Calculated properties

Task: estimate the PBEsol result for LaYPdCu (space group No. 216).
Answer: bulk modulus 78 GPa

Q: What does PBEsol give for Ag6Ni2RhAu3 (space group No. 65)?
A: The bulk modulus is 154 GPa.

Task: estimate the GFN1-xTB (tight binding) result for GaAl3As3Bi (space group No. 160).
Answer: bulk modulus 49 GPa

Q: What does PBEsol give for CrCo3 (space group Pm-3m)?
A: The bulk modulus is 198 GPa.

Q: What does PET-OMAD-S (machine-learned potential) give for Cd4Pt4SiGe3 (space group No. 6) (remark: doubtful: it relaxed to a cell whose proportions differ from the given one's by over 8%)?
A: The bulk modulus is 121 GPa.

Task: estimate the PBEsol result for FePd2Pt2 (space group No. 8).
Answer: bulk modulus 226 GPa

Q: What does rVV10 give for BaSbSe2F (space group No. 14)?
A: The bulk modulus is 27 GPa.

Q: What does PBEsol give for CdZn2SSe2 (space group I-4m2)?
A: The bulk modulus is 64 GPa.